Computed values

Crystal & Symmetry & System & Functional & Change in net magnetic moment per vacancy [μ_B] \\
\hline
Hf1 N4 Ti3 & Pm$\bar{3}$m, no. 221 & neutral N vacancy ($\mathrm{V_{N}}$) & r2SCAN & 0.00 \\
Ti5VIr6 & Immm & neutral Ti vacancy & r2SCAN & 0.08 \\